Simulation summary

PET-OMat-S (machine-learned potential) predicts that Hg5S2Se2Te (R3m) (remark: without LO-TO splitting) has a maximum zone-center phonon frequency (no LO-TO splitting) of 239 cm⁻¹. PBE+D3(BJ) predicts that SrHgPBr (Pmm2) has a conduction-band effective mass of 0.28 m_e. PBEsol gives cassiterite (stannic oxide) (+3.6% biaxial strain in the (001) plane) a lowest zone-center optical phonon frequency (negative if imaginary) of 130.8 cm⁻¹. PBEsol gives galena (PbS) (Fm-3m) a bulk elastic modulus of 60 GPa. Experimentally, it has a bulk modulus of 58.6 GPa (galena, 298 K, adiabatic, from single-crystal constants). SevenNet-0 (machine-learned potential) predicts that Ge2Si (Imm2) (at 4 GPa) has a volume of 21.2 Å³/atom. SevenNet-l3i5 (machine-learned potential) gives MgCd2TeO6 (Fm-3m) (remark: without LO-TO splitting) a maximum zone-center phonon frequency (no LO-TO splitting) of 808 cm⁻¹. WC gives a nanosheet of Hf1 Se3 Te1 Ti1 (remark: doubtful) a vacuum work function of 5.06 eV. PBEsol predicts that Ge3 N8 Si3 (Pm) (-0.75% uniaxial strain along [100]) has a longest center-to-vertex distance in the N coordination polyhedron of 1.852 angstrom and an average lateral strain of 0.213 %. LDA predicts that In2NAs (P-4m2) has a calculated E$_g$ of 0.00 eV. PBEsol predicts that Fe3ZnC (Pm-3m) (remark: doubtful) has a bulk elastic modulus of 241 GPa. PET-OMAD-S (machine-learned potential) predicts that Hf2ZrTiN4 (Cm) (remark: without LO-TO splitting) has a maximum zone-center phonon frequency (no LO-TO splitting) of 581 cm⁻¹. PBE gives Hf3ZrO8 (P-43m) (remark: without LO-TO splitting) a maximum zone-center phonon frequency (no LO-TO splitting) of 710 cm⁻¹. PET-OMat-S (machine-learned potential) gives Ga2Al3Sb5 (Cm) (-3% biaxial strain in the (001) plane) a volume of 29.0 Å³/atom. MACE-MPA-0 (machine-learned potential) gives Al1 Ga1 Sr1 Te4 (I222) a volume of 34.2 Å³/atom. PBEsol gives Al2 Cu1 Rh1 (P4/mmm) a N(E) within ~0.2 eV of E$_F$ of 0.295 states/eV per atom and an average band velocity magnitude at E$_F$ of 7.153 10⁵ m/s. PET-MAD-S 1.6 (machine-learned potential) predicts that Mo1 O6 W1 (P4/mmm) has a bulk elastic modulus of 219 GPa. PBEsol predicts that Fe2C (Pnnm) (spins alternating (100) planes) has a magnetization M of 0.00 Bohr magnetons per atom. In experiments on Fe2C (ε), the saturation moment per atom is 1.15 μB. LDA predicts that CuAu-I ordered InGaAs2 (P-4m2) (at 3 GPa) has a lowest zone-center optical phonon frequency (negative if imaginary) of 44.53 cm⁻¹. PBE predicts that Br3 Cl3 Rb2 Te1 (R3m) (remark: doubtful) has a conduction-band effective mass of 0.47 m_e. rev-vdW-DF2 predicts that Ga2 N1 P1 (P-6m2) has an E$_{form}$ of 0.34 eV atom⁻¹. GW (G0W0@PBEsol) gives Cl1 Te1 Y1 (P6$_3$mc) (on the lattice of BiTeCl) a calculated E$_g$ of 2.65 eV. rigid-ion Morse (force field) gives Mg1 O6 Zn5 (Cm) (-2.4% biaxial strain in the (001) plane) a strain energy per atom of 8.235 meV/atom and a mean in-plane normal stress in the tension-positive convention of -4.895 GPa. MACE-MPA-0 (machine-learned potential) gives M'-gadolinium tantalate an E$_{form}$ of -3.41 eV atom⁻¹. PET-OMat-S (machine-learned potential) predicts that antiperovskite Sc3BIn (Pm-3m) has a polycrystalline longitudinal sound velocity of 5.755 km s⁻¹, a polycrystalline transverse sound velocity of 3.356 km s⁻¹ and an elastic-constant Debye temperature T$_D$ of 404.0 K.